With r2SCAN, we obtain for Co2FeAl (P4/mmm) a permittivity at 633 nm (ε1) of 11 and a permittivity at 633 nm (ε2) of 29.
With r2SCAN, we obtain for Y₂Mg₇ intermetallic (Cmcm) a plasma frequency of 3.03 eV, a rms Fermi velocity of 3.94 ×10⁵ m/s, a resistivity times mean free path of 22.9 ×10⁻¹⁶ Ω m², a lowest plasma frequency of 2.86 eV, a highest plasma frequency of 3.16 eV and a resistivity times mean free path along best axis of 22.7 ×10⁻¹⁶ Ω m².
With r2SCAN+U, we obtain for Cs2VO(P2O7) (Pnma) a gap slope with pressure of 22.9 meV/GPa, a theoretical gap slope with log volume of -0.68 eV, a theoretical least direct gap slope with log volume of -0.68 eV, a log moment slope with log volume of 0.06 and a hydrostatic bulk modulus of 29.6 GPa.
Calculations on LiCaGaP₂ (lithium calcium gallium phosphide) (C2/m) with r2SCAN yield a volume of 20.2 Å³ per atom.
With r2SCAN+rVV10, we obtain for RbTl₂InCl₆ (rubidium thallium indium chloride) (R3̄) a field gradient Vzz (Rb) of 4.29 ×10²¹ V/m², a field gradient's asymmetry (Rb) of 0.00, a quadrupole coupling size (Rb) of 13.9 MHz, a highest NQR line (Rb) of 6.93 MHz, a field gradient Vzz (Tl) of 1.30 ×10²¹ V/m² and a field gradient's asymmetry (Tl) of 0.00.
With r2SCAN, we obtain for CuAuSe3 (Pnma) a states at the Fermi level of 0.33 per eV per atom.
Calculations on Ti₈CrGa₂ intermetallic (Immm) with r2SCAN yield a formation energy of -0.19 eV per atom.
Calculations on Zr₃NiPt₂Zn₃ intermetallic (P6̄2m) with r2SCAN yield an absorption of a small sphere in water (400 to 700 nm) of 15 μm²/μm³ and an absorption of a small sphere in water (700 to 1350 nm) of 5.1 μm²/μm³.
Calculations on ScMn₂Si₂ (scandium manganese silicide) (Pbcm) with r2SCAN yield a volume of 14.3 Å³ per atom.
Calculations on Tl₂MnScO₆ (thallium manganese scandium oxide) (P1) with r2SCAN yield a field gradient Vzz (Mn) of -2.04 ×10²¹ V/m², a field gradient's asymmetry (Mn) of 0.27, a quadrupole coupling size (Mn) of 16.3 MHz, a highest NQR line (Mn) of 4.82 MHz, a field gradient Vzz (Sc) of -1.74 ×10²¹ V/m² and a field gradient's asymmetry (Sc) of 0.42.
With r2SCAN, we obtain for Ag4Bi2O5 (Pnna) a theoretical least direct gap slope with log volume of -0.15 eV and a hydrostatic bulk modulus of 39.3 GPa.
Calculations on NpCsSbO₆ (Imma) with r2SCAN+U yield an electrons per atom (filled shells, Sb 5s) of 0.7, a band centre from the valence band top (filled shells, Sb 5s) of -7.95 eV, an electrons per atom (filled shells, Sb 5p) of 1.0, a band centre from the valence band top (filled shells, Sb 5p) of -4.59 eV, an electrons per atom (filled shells, O 2p) of 4.8 and a band centre from the valence band top (filled shells, O 2p) of -2.20 eV.
Calculations on Cs2Th2S5 (Cmce) with r2SCAN+rVV10 yield a nearest neighbours (Th–S) of 2.76 Å and a nearest neighbours (Cs–S) of 3.49 Å.
With r2SCAN+rVV10, we obtain for Cs₂NaZrI₆ (cesium sodium zirconium iodide) (C2/m) a theoretical least direct gap of 0.36 eV and a theoretical band gap with spin-orbit coupling of 0.35 eV.
With r2SCAN, we obtain for K₂Ga₂O₇B₂ (P321) a nearest neighbours (B–O) of 1.37 Å, a nearest neighbours (Ga–O) of 1.79 Å and a nearest neighbours (K–O) of 2.63 Å.
Calculations on Ca₃Ag₄Ga₄ intermetallic (Immm) with r2SCAN (remark: metallic, and in good metals electrons carry most of the heat) yield a bulk over shear modulus of 2.30, a longitudinal sound speed of 3.87 km/s, a transverse sound speed of 2.03 km/s, a mean sound speed of 2.27 km/s, a Debye temperature of 244 K and a minimum lattice thermal conductivity of 0.57 W/(m K).